When a zero-bias junction of FE Hf0.5Zr0.5O2(001) (Pca2_1) with O-terminated RuO2(100) on both sides (8 cation planes thick, ordered alloy, rutile RuO2 strained to fit the film, abrupt single-domain model, polarization counted from cubic fluorite, with 1/2 O removed and 1/2 N added for each outermost cation at its top interface, at the bottom electrode) is calculated with r2SCAN+rVV10 (remark: this method missed its lab check; an electrode reconstructed; sensitive to spin; includes any change in the interface's bonding), the change in electron Schottky barrier height on polarization reversal (P away from minus toward the electrode) is 1.86 eV and the λ_eff is 0.245 Å. When the short-circuited TaC(111)/wz-Al0.75Y0.25N(0001)/TaC(111) heterostructure with each electrode terminated by its C plane (8 cation planes thick, ordered alloy with zigzag chains of the rarer cation, rock-salt TaC strained to fit the film, abrupt single-domain model) is calculated with RPBE on r2SCAN+rVV10 geometries (remark: the same calculation in r2SCAN+rVV10 missed its lab check; the electrode is strained by up to 6.2%; includes any change in the interface's bonding), the change in electron Schottky barrier height on polarization reversal (P away from minus toward the electrode) is -0.85 eV. When a shorted capacitor of polar (Pca21) Hf0.5Zr0.5O2 (001) between Ti-ended TiN(111) electrodes (8 cation planes thick, ordered alloy, rock-salt TiN strained to fit the film, single domain, polarization counted from cubic fluorite, with Ge in place of all the outermost cations at its top interface, at the bottom electrode) is calculated with r2SCAN+rVV10 (remark: this method missed its lab check; an interface reacted; includes any change in the interface's bonding), the change in electron Schottky barrier height on polarization reversal (P away from minus toward the electrode) is 0.55 eV and the λ_eff is 0.054 Å. We ran TASK on r2SCAN+rVV10 geometries on a shorted capacitor of polar (Pca21) ZrO2 (001) between Zr(0001) electrodes (8 cation planes thick, hcp Zr strained to fit the film, abrupt single-domain model, polarization counted from cubic fluorite) (remark: the same calculation in r2SCAN+rVV10 missed its lab check; the electrode is strained by up to 6.2%; an electrode reconstructed; includes any change in the interface's bonding) and found that its change in electron Schottky barrier height on polarization reversal (P away from minus toward the electrode) is 0.20 eV. We ran LDA on r2SCAN+rVV10 geometries on a zero-bias junction of FE Hf0.5Zr0.5O2(001) (Pca2_1) with Ta-terminated TaN(111) on both sides (8 cation planes thick, ordered alloy, rock-salt TaN strained to fit the film, abrupt single-domain model, polarization counted from cubic fluorite, with 1/2 O removed for each outermost cation at its top interface, at the bottom electrode) (remark: the same calculation in r2SCAN+rVV10 missed its lab check; an electrode reconstructed; includes any change in the interface's bonding) and found that its change in electron Schottky barrier height on polarization reversal (P away from minus toward the electrode) is -0.79 eV. We ran TASK on r2SCAN+rVV10 geometries on a shorted capacitor of polar (Pca21) Hf0.5Zr0.5O2 (111) between Pt(111) electrodes (6 cation planes thick, ordered alloy, fcc Pt strained to fit the film, abrupt single-domain model, polarization counted from cubic fluorite, with Si in place of all the outermost cations at its top interface, at the top electrode) (remark: the same calculation in r2SCAN+rVV10 missed its lab check; an electrode reconstructed; rough, as the potential in the film isn't linear; includes any change in the interface's bonding) and found that its change in electron Schottky barrier height on polarization reversal (P away from minus toward the electrode) is 1.87 eV. We ran TASK on r2SCAN+rVV10 geometries on a short-circuited metal-insulator-metal stack (metal: Pt(111), insulator: wurtzite Al0.67Sc0.33N(0001)) (8 cation planes thick, ordered alloy with zigzag chains of the rarer cation, fcc Pt strained to fit the film, abrupt single-domain model, with 1 N removed and 1 O added for each outermost cation at its top interface, at the bottom electrode) (remark: the same calculation in r2SCAN+rVV10 missed its lab check; a band edge is near the Fermi level in r2SCAN+rVV10, so carriers may spill into the film; includes any change in the interface's bonding) and found that its change in electron Schottky barrier height on polarization reversal (P away from minus toward the electrode) is -0.66 eV. We ran LDA on r2SCAN+rVV10 geometries on a shorted capacitor of tetragonal (P4mm) PbZr0.5Ti0.5O3 (001) between Ni-ended NiAl(001) electrodes (17 cation planes thick, ending in (Zr,Ti)O2, ordered alloy, CsCl-type NiAl strained to fit the film, abrupt single-domain model) (remark: the same calculation in r2SCAN+rVV10 missed its lab check; carriers spilled into the film in r2SCAN+rVV10, so barriers and fields reflect a pinned band edge, not the interface; includes any change in the interface's bonding) and found that its change in electron Schottky barrier height on polarization reversal (P away from minus toward the electrode) is 1.22 eV.